Calculated properties

At the r2SCAN level, CaPdPt2O6 (Cmmm, No. 65) shows an EFG tensor eigenvalue Vzz for Ca of -5.28 ×10²¹ V/m², a ηQ(Ca) of 0.42, an absolute value of the nuclear quadrupole coupling constant of calcium of 5.20 MHz and a max. NQR freq. (Ca) of 1.09 MHz.
At the r2SCAN level, MoFe2Ni9 (P4/mmm, No. 123) shows an EFG tensor eigenvalue Vzz for Mo of 3.57 ×10²¹ V/m², a ηQ(Mo) of 0.00, an absolute value of the nuclear quadrupole coupling constant of molybdenum of 1.90 MHz, a max. NQR freq. (Mo) of 0.569 MHz, an EFG tensor eigenvalue Vzz for Fe of -0.21 ×10²¹ V/m² and a ηQ(Fe) of 0.00.
According to r²SCAN+rVV10, ZnInAsTe (R3m, No. 160) has an EFG tensor eigenvalue Vzz for Zn of -3.15 ×10²¹ V/m², a ηQ(Zn) of 0.00, an absolute value of the nuclear quadrupole coupling constant of zinc of 9.28 MHz, a max. NQR freq. (Zn) of 2.78 MHz, an EFG tensor eigenvalue Vzz for In of 9.05 ×10²¹ V/m² and a ηQ(In) of 0.00.
According to r2SCAN, CaSiN2 (P2_1/c, No. 14) has an EFG tensor eigenvalue Vzz for Ca of -3.63 ×10²¹ V/m², a ηQ(Ca) of 0.63, an absolute value of the nuclear quadrupole coupling constant of calcium of 3.58 MHz, a max. NQR freq. (Ca) of 0.734 MHz, an EFG tensor eigenvalue Vzz for Si of 2.27 ×10²¹ V/m² and a ηQ(Si) of 0.55.
At the r²SCAN+rVV10 level, BaInBi3 (Pmn2_1, No. 31) shows an EFG tensor eigenvalue Vzz for Ba of 5.00 ×10²¹ V/m², a ηQ(Ba) of 0.23, an absolute value of the nuclear quadrupole coupling constant of barium of 28.5 MHz, a max. NQR freq. (Ba) of 14.4 MHz, an EFG tensor eigenvalue Vzz for In of -4.32 ×10²¹ V/m² and a ηQ(In) of 0.42.
According to r2SCAN, Ca6Sn2ON (Fm-3m, No. 225) has an EFG tensor eigenvalue Vzz for Ca of -5.94 ×10²¹ V/m², a ηQ(Ca) of 0.00, an absolute value of the nuclear quadrupole coupling constant of calcium of 5.86 MHz, a max. NQR freq. (Ca) of 1.25 MHz, an EFG tensor eigenvalue Vzz for Sn of 0.00 ×10²¹ V/m² and an EFG tensor eigenvalue Vzz for O of 0.00 ×10²¹ V/m².
According to r²SCAN+rVV10, C16H16O5S (P-1) has an EFG tensor eigenvalue Vzz for S of 7.44 ×10²¹ V/m², a ηQ(S) of 0.09, an absolute value of the nuclear quadrupole coupling constant of sulfur of 12.5 MHz and a max. NQR freq. (S) of 6.25 MHz.
According to r2SCAN, LaAg2Zn3 (P6/mmm, No. 191) has an EFG tensor eigenvalue Vzz for Zn of -2.94 ×10²¹ V/m², a ηQ(Zn) of 0.21, an absolute value of the nuclear quadrupole coupling constant of zinc of 8.68 MHz and a max. NQR freq. (Zn) of 2.58 MHz.
At the r2SCAN level, CaIn7 (Fm-3m, No. 225) shows an EFG tensor eigenvalue Vzz for Ca of 0.00 ×10²¹ V/m².
At the r2SCAN level, Mg4CuAg2 (R-3m) shows an EFG tensor eigenvalue Vzz for Cu of 0.29 ×10²¹ V/m², a ηQ(Cu) of 0.00, an absolute value of the nuclear quadrupole coupling constant of copper of 1.55 MHz and a max. NQR freq. (Cu) of 0.773 MHz.
At the r2SCAN level, Nb3Fe8Ga (P3m1, No. 156) shows an EFG tensor eigenvalue Vzz for Ga of 0.10 ×10²¹ V/m², a ηQ(Ga) of 0.00, an absolute value of the nuclear quadrupole coupling constant of gallium of 0.417 MHz and a max. NQR freq. (Ga) of 0.209 MHz.
According to r²SCAN+rVV10, C14H18Cu2N2O14 (P-1) has an EFG tensor eigenvalue Vzz for N of -6.70 ×10²¹ V/m², a ηQ(N) of 0.41, an absolute value of the nuclear quadrupole coupling constant of nitrogen of 3.31 MHz, a max. NQR freq. (N) of 2.82 MHz, an EFG tensor eigenvalue Vzz for Cu of -16.9 ×10²¹ V/m² and a ηQ(Cu) of 0.94.
According to r²SCAN+rVV10, K3Sr2PaTe6 (C2/m) has an EFG tensor eigenvalue Vzz for Sr of 1.08 ×10²¹ V/m², a ηQ(Sr) of 0.17, an absolute value of the nuclear quadrupole coupling constant of strontium of 7.99 MHz, a max. NQR freq. (Sr) of 1.33 MHz, an EFG tensor eigenvalue Vzz for Pa of -1.42 ×10²¹ V/m² and a ηQ(Pa) of 0.19.
At the r²SCAN+rVV10 level, Zr4Te5Se (C2/m, No. 12) shows an EFG tensor eigenvalue Vzz for Se of -1.81 ×10²¹ V/m² and a ηQ(Se) of 0.07.
At the r²SCAN+rVV10 level, BTe (R-3m, No. 166) shows an EFG tensor eigenvalue Vzz for B of -1.80 ×10²¹ V/m², a ηQ(B) of 0.00, an absolute value of the nuclear quadrupole coupling constant of boron of 1.77 MHz, a max. NQR freq. (B) of 0.884 MHz, an EFG tensor eigenvalue Vzz for Te of -33.1 ×10²¹ V/m² and a ηQ(Te) of 0.00.
According to r2SCAN, Tb2Fe17N3 (R-3m, No. 166) has an EFG tensor eigenvalue Vzz for N of -1.84 ×10²¹ V/m², a ηQ(N) of 0.07, an absolute value of the nuclear quadrupole coupling constant of nitrogen of 0.911 MHz and a max. NQR freq. (N) of 0.699 MHz.
According to r2SCAN, Ta2NbAl (P4/mmm, No. 123) has an EFG tensor eigenvalue Vzz for Ta of -20.6 ×10²¹ V/m², a ηQ(Ta) of 0.09, an absolute value of the nuclear quadrupole coupling constant of tantalum of 1576 MHz, a max. NQR freq. (Ta) of 337 MHz, an EFG tensor eigenvalue Vzz for Nb of -2.20 ×10²¹ V/m² and a ηQ(Nb) of 0.00.
According to r²SCAN+rVV10, C12H21ClN2O (P-1) has an EFG tensor eigenvalue Vzz for O of -12.8 ×10²¹ V/m², a ηQ(O) of 0.88, an absolute value of the nuclear quadrupole coupling constant of oxygen of 7.91 MHz, a max. NQR freq. (O) of 2.13 MHz, an EFG tensor eigenvalue Vzz for Cl of 3.55 ×10²¹ V/m² and a ηQ(Cl) of 0.79.
According to r2SCAN, MnFeCo2 (Imm2) has an EFG tensor eigenvalue Vzz for Mn of 0.44 ×10²¹ V/m², a ηQ(Mn) of 0.45, an absolute value of the nuclear quadrupole coupling constant of manganese of 3.51 MHz, a max. NQR freq. (Mn) of 1.02 MHz, an EFG tensor eigenvalue Vzz for Fe of -0.52 ×10²¹ V/m² and a ηQ(Fe) of 0.59.
At the r²SCAN+rVV10 level, ZnSnBr4 (C2/c, No. 15) shows an EFG tensor eigenvalue Vzz for Zn of 1.72 ×10²¹ V/m², a ηQ(Zn) of 0.51, an absolute value of the nuclear quadrupole coupling constant of zinc of 5.08 MHz, a max. NQR freq. (Zn) of 1.46 MHz, an EFG tensor eigenvalue Vzz for Sn of -6.52 ×10²¹ V/m² and a ηQ(Sn) of 0.14.
At the r2SCAN level, BiSc6Se2S3 (C2/m) shows an EFG tensor eigenvalue Vzz for Bi of 13.9 ×10²¹ V/m², a ηQ(Bi) of 0.26, an absolute value of the nuclear quadrupole coupling constant of bismuth of 142 MHz, a max. NQR freq. (Bi) of 23.5 MHz, an EFG tensor eigenvalue Vzz for Se of 4.22 ×10²¹ V/m² and a ηQ(Se) of 0.17.
According to r²SCAN+rVV10, Ca2SbS (R-3m) has an EFG tensor eigenvalue Vzz for Ca of -0.74 ×10²¹ V/m², a ηQ(Ca) of 0.00, an absolute value of the nuclear quadrupole coupling constant of calcium of 0.734 MHz, a max. NQR freq. (Ca) of 0.157 MHz, an EFG tensor eigenvalue Vzz for Sb of -29.7 ×10²¹ V/m² and a ηQ(Sb) of 0.00.
At the r2SCAN level, Y2Pd21Si6 (Fm-3m, No. 225) shows an EFG tensor eigenvalue Vzz for Y of 0.00 ×10²¹ V/m², an EFG tensor eigenvalue Vzz for Si of 1.96 ×10²¹ V/m² and a ηQ(Si) of 0.00.
At the r²SCAN+rVV10 level, C11H14N2OS (P-1) shows an EFG tensor eigenvalue Vzz for O of -15.6 ×10²¹ V/m², a ηQ(O) of 0.08, an absolute value of the nuclear quadrupole coupling constant of oxygen of 9.67 MHz, a max. NQR freq. (O) of 2.90 MHz, an EFG tensor eigenvalue Vzz for S of 20.6 ×10²¹ V/m² and a ηQ(S) of 0.67.